Simulation summary

formula & case & functional & remark & result \\
\hline
initially bare amorphous Al2O3, after adsorbing 9.9 HBr per nm² & 1.11 nm² cell & r2SCAN+rVV10 & a rebuilt layer, which a real surface needn't reach; one patch of a glass that a learned potential made & mean Bader charge before the modification (surface Al bonded to 1 Br of the added atoms) 2.58 e; mean Bader charge after the modification (surface Al bonded to 1 Br of the added atoms) 2.57 e; mean length of the intact back bonds to O before the modification (surface Al bonded to 1 Br of the added atoms) 1.784 Å; mean length of the intact back bonds to O after the modification (surface Al bonded to 1 Br of the added atoms) 1.819 Å \\
initially bare NiSi(010), in the setting Pnma, whose b is the shortest axis, after adsorbing 14.2 O per nm² & 1.13 nm² cell & r2SCAN+rVV10 & a rebuilt layer, which a real surface needn't reach; the starting surface has a lower form & mean Bader charge before the modification (lifted surface Si bonded to 4 O of the added atoms) 0.30 e; mean Bader charge after the modification (lifted surface Si bonded to 4 O of the added atoms) 3.34 e \\
Ge(100)-(2×1), with one H on each dimer atom, after replacing 3.1 H per nm² by Cl & 1.28 nm² cell & r2SCAN+rVV10 & - & mean Bader charge before the modification (surface Ge bonded to 1 Cl of the added atoms) 0.31 e; mean Bader charge after the modification (surface Ge bonded to 1 Cl of the added atoms) 0.48 e; mean length of the intact back bonds to Ge before the modification (surface Ge bonded to 1 Cl of the added atoms) 2.463 Å; mean length of the intact back bonds to Ge after the modification (surface Ge bonded to 1 Cl of the added atoms) 2.468 Å \\
F-substituted TiO$_2$-terminated tetragonal SrTiO$_3$(001), initially bare, with 0.8 O per nm² each swapped for 2 F & 1.21 nm² slab cell & r2SCAN+rVV10 & - & mean Bader charge before the modification (surface Ti bonded to 1 F of the added atoms) 2.29 e; mean Bader charge after the modification (surface Ti bonded to 1 F of the added atoms) 2.28 e; mean length of the intact back bonds to O before the modification (surface Ti bonded to 1 F of the added atoms) 1.946 Å; mean length of the intact back bonds to O after the modification (surface Ti bonded to 1 F of the added atoms) 1.870 Å \\